{"formula": "the reaction MoF5* → MoF4* + F* on Mo(110) precovered with 3.6 C2H5 per nm²", "case": "1.12 nm² cell", "xc": "r²SCAN+rVV10//rev-vdW-DF2", "remark": "the same calculation in rev-vdW-DF2 missed its lab check on clean surfaces' barriers", "energy of the transition state relative to the gas-phase reactant [eV]": -4.56}
{"formula": "H abstraction from N2H4* to give NH2NH* and H* on Ru(10-15) bearing 1.8 PhEt per nm²", "case": "1.69 nm² cell, PhEt: ethylbenzene", "xc": "optB88-vdW//rev-vdW-DF2", "remark": "the same calculation in rev-vdW-DF2 missed its lab check on clean surfaces' barriers; any barrier to entering the layer is left out", "energy of the transition state relative to the gas-phase reactant [eV]": -0.72}